{"formula": "Cl at the Σ13(510)[001] symmetric tilt GB in bcc Mo", "case": "1.32 solutes per nm² of boundary", "xc": "RPBE", "remark": "the same calculation in r2SCAN missed its lab check", "impurity segregation energy at its preferred segregation site, relative to its preferred site in bulk molybdenum (negative if bound) [eV]": -2.27}